Computed values

We ran DFT-PBEsol on Mg₂InGa₃O₈ in No. 166 and found that its elastic constant C33 is 309.8 GPa, its elastic constant C44 is 63.09 GPa, its Poisson's ratio (Hill average) is 0.308, its longitudinal speed of sound in a polycrystal is 6.943 km/s, its transverse speed of sound in a polycrystal is 3.659 km/s and its elastic Debye temperature is 547.3 K.

When B2PAs in I-42d is calculated with DFT-r2SCAN, the elastic constant C33 is 325.6 GPa, the elastic constant C44 is 178.0 GPa, the Poisson's ratio (Hill average) is 0.127, the Vickers hardness (empirical estimate) is 23.47 GPa, the longitudinal speed of sound in a polycrystal is 9.310 km/s and the transverse speed of sound in a polycrystal is 6.086 km/s.

We ran DFT-HSE06 on ordered LaAs₀.₅Sb₀.₅ in No. 123 and found that its elastic constant C33 is 147.1 GPa, its elastic constant C44 is 27.20 GPa, its Poisson's ratio (Hill average) is 0.241, its longitudinal speed of sound in a polycrystal is 4.304 km/s, its transverse speed of sound in a polycrystal is 2.513 km/s and its elastic Debye temperature is 260.6 K.

We ran DFT-r2SCAN on MoAlB₄ in No. 191 and found that its elastic constant C33 is 455.2 GPa, its elastic constant C44 is 78.70 GPa, its Poisson's ratio (Hill average) is 0.248, its longitudinal speed of sound in a polycrystal is 9.079 km/s, its transverse speed of sound in a polycrystal is 5.255 km/s and its elastic Debye temperature is 848.1 K.

We ran DFT-PBEsol on ScIr₂Ga₄ in No. 166 and found that its elastic constant C33 is 248.2 GPa, its elastic constant C44 is 33.32 GPa, its Poisson's ratio (Hill average) is 0.373, its longitudinal speed of sound in a polycrystal is 4.463 km/s, its transverse speed of sound in a polycrystal is 2.009 km/s and its elastic Debye temperature is 268.6 K.

When SrMgZnAl2 in I-4m2 is calculated with DFT-PBEsol, the elastic constant C33 is 78.64 GPa, the elastic constant C44 is 34.37 GPa, the Drude plasma energy (mean over directions) is 5.297 eV, the Drude plasma energy (in the basal plane) is 4.896 eV, the Drude plasma energy (along c) is 6.019 eV and the resistivity times mean free path, ρλ (mean over directions) is 13.72 10⁻¹⁶ Ω m².

When LiAsN₂ in No. 122 is calculated with DFT-HSE06, the elastic constant C33 is 165.6 GPa, the elastic constant C44 is 124.4 GPa, the Poisson's ratio (Hill average) is 0.235, the longitudinal speed of sound in a polycrystal is 7.134 km/s, the transverse speed of sound in a polycrystal is 4.198 km/s and the elastic Debye temperature is 627.0 K.

When SrMg2F6 in P-31m is calculated with DFT-PBEsol, the elastic constant C33 is 89.46 GPa, the elastic constant C44 is 42.96 GPa, the Poisson's ratio (Hill average) is 0.303, the longitudinal speed of sound in a polycrystal is 5.842 km/s, the transverse speed of sound in a polycrystal is 3.105 km/s and the elastic Debye temperature is 432.7 K.

We ran DFT-PBEsol on WRu₃In₂ in No. 123 and found that its elastic constant C33 is 276.0 GPa, its elastic constant C44 is 110.2 GPa, its Poisson's ratio (Hill average) is 0.344, its longitudinal speed of sound in a polycrystal is 4.974 km/s, its transverse speed of sound in a polycrystal is 2.426 km/s and its elastic Debye temperature is 324.3 K.

When CsRbH₂Cl₄ in No. 97 is calculated with vdW-DF3-opt2, the elastic constant C33 is 19.76 GPa, the elastic constant C44 is 5.38 GPa, the Poisson's ratio (Hill average) is 0.326, the longitudinal speed of sound in a polycrystal is 2.925 km/s, the transverse speed of sound in a polycrystal is 1.486 km/s and the elastic Debye temperature is 164.7 K.

When MgNb₂Rh₃ in No. 123 is calculated with DFT-PBEsol, the elastic constant C33 is 242.9 GPa, the elastic constant C44 is 95.79 GPa, the Drude plasma energy (mean over directions) is 5.798 eV, the Drude plasma energy (in the basal plane) is 6.148 eV, the Drude plasma energy (along c) is 5.026 eV and the resistivity times mean free path, ρλ (mean over directions) is 7.772 10⁻¹⁶ Ω m².

We ran DFT-PBEsol on Sc₂MoGa₅ in No. 107 and found that its elastic constant C33 is 191.0 GPa, its elastic constant C44 is 55.18 GPa and its Poisson's ratio (Hill average) is 0.327.